Calculated properties

Within LAK on r2SCAN geometries, a Zn atom (neighbours O at 1.93, 2.00 and 2.11 Å; H at 1.59 Å; nearest metal Zn at 2.68 Å; 1.59 Å from the defect) at interstitial H (charge -1; as H on metal; nearest metals Zn at 1.6 Å, Zn at 1.9 Å, In at 2.2 Å, Zn at 3.0 Å and In at 3.4 Å) in amorphous In-Zn mixed oxide with a molar In-to-Zn ratio of 1:2 (remark: such values missed their lab check; a learned potential made the glass; usually not the lowest form at this charge; the sign means little, as η is near 1) is found to have a QCC C_Q for Zn-67 of 25.2 MHz and a quadrupole asymmetry parameter η of 0.94.
Within optB88-vdW on rev-vdW-DF2 geometries, an ordered monolayer of the alkyne C12H5F17 (R-C≡CH → RCC* + ½ H2, R = 1H,1H,2H,2H-perfluorodecyl) on bare (111)-oriented silver surface (coverage 3.47 molecules nm⁻², 1 per surface cell) (remark: not checked against measurements; noisy by about 0.05 eV) is found to have a substrate work function before coating of 4.77 eV.
Within RPBE on r2SCAN geometries, Rh on Al's site in TiAl3 (I4/mmm) (the lowest of the inequivalent sites) (remark: not checked against measurements) is found to have a defect formation energy of dissolved Rh, chemical potentials fixed by bulk Rh and bulk Al of -0.29 eV.
Within r2SCAN+rVV10, the etch step (*Si)2SiBr2 + HCl(g) → (*Si)SiBr2Cl + *SiH (HCl breaking the Si-Si back bond; once the site has reacted with 1 Br2) on dimerized Si(100)-(2×1) with one terminal Si-Br bond per dimer atom (1.18 nm² surface cell) (remark: not checked against measurements; includes the strain of a crowded layer; one ligand starts as a bridge to another atom) is found to have an energy of adsorption before reaction (negative = favourable) of -0.22 eV, a reaction energy from separated reactants to product of 0.26 eV and an E(product) − E(separated reactants) at the best site found of -0.67 eV.
An In atom (bonded to 6 O at 2.05 to 2.39 Å) in amorphous In$_2$O$_3$ (defect-free quenched configuration #6) was studied in HSE06 on r2SCAN geometries (remark: such values missed their lab check, which had only other elements; a learned potential made the glass), where its ¹¹⁵In nuclear quadrupole coupling constant (C_Q) equals -281 MHz.
An O atom (bonded to 2 Ga and 1 Zn; 3.61 Å from the defect) at an O vacancy (charge +2; the missing O was bonded to 2 Ga and 1 Zn; nearest metals Ga at 1.6 Å, Ga at 2.0 Å, Zn at 2.0 Å, Zn at 3.0 Å and Zn at 3.4 Å) in amorphous Ga-Zn mixed oxide with a molar Ga-to-Zn ratio of 1:1 was studied in HSE06 on r2SCAN geometries (remark: such values missed their lab check; a learned potential made the glass; includes a lasting rearrangement of the glass), where its NQCC C_Q for ¹⁷O equals 5.77 MHz.
gaseous SbH(tBu)2 (name: bis(tert-butyl)hydridoantimony) was studied in ωB97M-V without VV10//ωB97X-D3(BJ), where its permanent dipole moment (PDM) equals 0.93 D.
Within RPBE on r2SCAN+rVV10 geometries, an orthorhombic (Pca2_1) HfO$_2$(001) ferroelectric capacitor with Ru(0001) electrodes at zero bias (8 cation layers, hexagonal close-packed Ru strained into lattice match with the film, sharp-interface monodomain model, P relative to Fm-3m fluorite) (remark: the same calculation in r2SCAN+rVV10 missed its lab check; the electrode is strained by up to 6.4%; includes any change in the interface's bonding) is found to have an n-type SBH difference between polarization states (away from minus toward the electrode) of -0.47 eV.
Within rev-vdW-DF2, an ordered monolayer of the thiol C11H22S (R-SH → RS* + ½ H2, R = undec-10-enyl) on bare (111)-oriented aluminum surface (coverage 3.63 molecules nm⁻², 1 per surface cell) is found to have a no. of gauche bonds in tails of 0 per cell, an average number of bonds to the surface of 2 per molecule and an average S(molecule)–Al(surface) bond distance of 2.45 Å.
Ge on Al's site next to Ge on Al's site in wurtzite AlN (P63mc) (charge -1, spin 1/2, about Cs symmetry) was studied in DD-PBE0 on HSE06 geometries (remark: this charge is never the stable one), where its combined contribution of all aluminum atoms to the net spin magnetisation equals 0.13 electrons, its combined contribution of all germanium atoms to the net spin magnetisation equals 0.37 electrons and its combined contribution of all nitrogen atoms to the net spin magnetisation equals 0.49 electrons.
Within r2SCAN+rVV10//rev-vdW-DF2, SiH3SiH2 adsorbed on Si-terminated tetragonal MoSi2(112) precovered with 3.6 (Cp) per nm² (surface cell area 1.65 nm²) (remark: the same calculation in rev-vdW-DF2 missed its lab check on clean surfaces; the search may have missed a lower arrangement of the layer) is found to have a formation energy referenced to gas-phase SiH$_4$ and H$_2$ of 0.08 eV.
Mn occupying Si sites at the (101) twin plane in C54 TiSi$_2$ (solute coverage 1.24 nm⁻², axes a < b < c) was studied in LDA + Landauer transport (remark: the same calculation in r2SCAN missed its lab check on pure metals' clean boundaries; what a magnetic solute adds depends strongly on the functional; may not be converged), where its spin-up areal resistance equals 2.15 fΩ m² and its spin-down resistance-area product equals 2.58 fΩ m².
Within binary-encounter-Bethe (BEB) theory on G0W0 levels//ωB97X-D3(BJ), gaseous PtCl4 (name: platinum tetrachloride) (remark: not checked against measurements) is found to have a Maxwellian EII rate coefficient at kT_e = 2 eV of 3.7e-16 m³/s, a Maxwellian EII rate coefficient at kT_e = 3 eV of 3.6e-15 m³/s, a Maxwellian EII rate coefficient at kT_e = 5 eV of 2.6e-14 m³/s and a Maxwellian EII rate coefficient at kT_e = 10 eV of 1.4e-13 m³/s.
An N atom (in C6H14N; bonded to 2 C, and to 2 Cu of the surface) of the adsorbed product of the step SiH3(NiPr2) → SiH3* + NiPr2* on bare (111)-oriented copper surface (at a coverage of 1.14/nm²) was studied in RPBE ΔSCF on r2SCAN+rVV10 geometries (remark: not checked against measurements; the product may have lower forms), where its vacuum-referenced N 1s BE shift (adsorbate-free substrate's work function added) from the gas-phase SiH$_3$(NiPr$_2$) value for N with bonds to 2 C and Si equals -1.60 eV.
the reaction Ni(CH2CHCH2)(Cp)* → Ni(CH2CHCH)(Cp)* + H* on Al-terminated NiAl(100) was studied in optB88-vdW//rev-vdW-DF2 (remark: this method puts whole depositions too far uphill), where its reaction energy relative to isolated adsorbed species, without coadsorbate interactions equals -0.43 eV.
a single Al adatom on 3%-biaxially-tensile-strained monolayer MoS$_2$ was studied in transition-state theory on rev-vdW-DF2 with r2SCAN+rVV10's prefactor (remark: the same calculation in r2SCAN+rVV10 missed its lab check on barriers), where its per-path rate constant for hopping in the lowest-barrier direction at 25 °C equals 2.9e+08 s⁻¹, its per-path rate constant for hopping in the lowest-barrier direction at 100 °C equals 2e+09 s⁻¹, its per-path rate constant for hopping in the lowest-barrier direction at 250 °C equals 1.8e+10 s⁻¹ and its per-path rate constant for hopping in the lowest-barrier direction at 400 °C equals 6.1e+10 s⁻¹.